1. interstitial F at a Σ5 (210)[001] symmetric tilt grain boundary in C1-structured NiSi₂, one impurity atom per 1.30 nm²: RPBE (remark: not checked against measurements; the cut leaves faces that lie above the crystal's plain ones) Rice-Wang embrittlement energy per solute atom, signed negative for embrittlers and positive for cohesion enhancers, solute at its lowest-energy site on either fracture surface -1.96 eV
2. β-silicon nitride, Ge_N, charge 0, spin 1/2, on the N site with 3 Si at a mean 1.73 Å, about C3h symmetry, nucleus: Ge with 3 Si at 2.14 Å, part of the defect and with the most spin: HSE06 (remark: this charge is never the stable one; the isotropic part lacks core polarization) isotropic hyperfine coupling A_iso of the ⁷³Ge nucleus -17.0 MHz, b(⁷³Ge) (hyperfine tensor with A∥ = a + 2b) -35.1 MHz
3. Rh in Fm-3m, dissolved Ru: RPBE on r²SCAN geometries (remark: the same calculation in r2SCAN missed its lab check on differences between solutes) equilibrium Ea for diffusion via vacancies, from the ground-state site 3.76 eV
4. gaseous RuCp(allyl)(CO)⁻, rearranged, anion of: (allyl)(carbonyl)(cyclopentadienyl)ruthenium: ωB97M-V//ωB97X-D3(BJ) (remark: the ion is at best metastable) spin multiplicity of the ground state 2
5. HfCl(OH)⁺ formation from gas-phase HfCl₂(OH) (e⁻ + HfCl₂(OH) → HfCl(OH)⁺ + Cl + 2e⁻): CCSD(T)//ωB97X-D3(BJ) (remark: not checked against measurements) 0 K thermochemical limit for the reaction 12.22 eV
6. BN in F-43m, Cu on B's site, charge -2, no free-carrier scattering, 1e20 defects/cm³: r²SCAN + T-matrix and Boltzmann transport (remark: this method missed its lab check on dopants that give free carriers; the defect's scattering is probably a little low) reduction in lattice thermal conductivity at 300 K 59 %, increase in thermal resistivity at 300 K 1.8 m K/kW
7. p(2×2) asymmetric-dimer phase of bare Si(100), band of the N-C stretch of CH2 bonded to C and N (mixed with the N-C stretch of CH3 bonded to N; the higher in wavenumber of 2 such; 2 modes per cell) at the reacting site after the step Hf(NEtMe)4 → Hf(NEtMe)3* + NEtMe*, computational cell 1.2 nm² in area: rev-vdW-DF2 (remark: the product may have lower forms) ω_harm (intensity-weighted mean) 1161 1/cm
8. amorphous In-Ga-Zn oxide (In:Ga:Zn = 3:1:1), In atom (neighbours O at 2.14, 2.16, 2.19, 2.22, 2.26 and 2.27 Å; nearest metal In at 3.04 Å; 3.77 Å from the defect) at an O vacancy holding one H (charge 0; as H on metal; the missing O was bonded to 3 In; nearest metals In at 2.0 Å, In at 2.1 Å, In at 2.1 Å, Ga at 3.5 Å and In at 3.8 Å): HSE06 on r²SCAN geometries (remark: not checked against measurements; a learned potential made the glass; it may ionize in a larger cell; this method's Ga and In couplings were 30 to 70% too small in two measured radicals; the isotropic part lacks core polarization; this form is never the stable one in HSE06) A_iso(¹¹⁵In) 93.0 MHz, principal ¹¹⁵In hyperfine coupling constant of least magnitude 91.0 MHz, second-strongest principal hyperfine coupling to the indium-115 nucleus 92.0 MHz, A_max(¹¹⁵In) (hyperfine principal value of largest magnitude) 97.0 MHz
9. CoCp2 adsorbed on Mo(110), with half a layer of O in threefold hollows (2×1), molecular adsorption, coverage 0.89 nm⁻²: vdW-DF2 (remark: not checked against measurements) adsorption energy (negative if bound) -1.10 eV
10. Si₄₄N₆₂H₂₆ model of a-SiN:H with 20% hydrogen content, reaction Si-N + H2O → Si-OH + H-N of one molecule with one Si-N bond, at one 1.74 Å bond picked for a low transition state, with the attacked Si bonded to 4 N, and the leaving N to 1 H and 2 Si at angles of 115° and 124° to the bond, at the transition state: r²SCAN+rVV10 (remark: the glass is a bond-switching model; the attacked bond doesn't fully break) attacked-Si Bader charge 3.11 e, q_Bader(leaving N) -1.90 e, Bader charge of the oxygen from the molecule -1.40 e, Bader charge on the transferred H atom 0.63 e
11. clean W(110) surface, dichlorobis(cyclopentadienyl)hafnium adsorbed, 1.13 nm² of surface per supercell: rev-vdW-DF2//r²SCAN+rVV10 (remark: this method missed its lab check on desorption; the adsorbed molecule has a nearly broken bond) ΔE_ads for the molecularly adsorbed state (negative = stable) -1.89 eV
12. V_O–S complex near the a-Al₂O₃/a-InGaZnO₄ interface, 0.7 Å into the a-InGaZnO₄ from interface 2: HSE06 (remark: one site in one model; this method missed its lab check) A_iso(33S) of the atom with the highest spin population, q = +1 50.4 MHz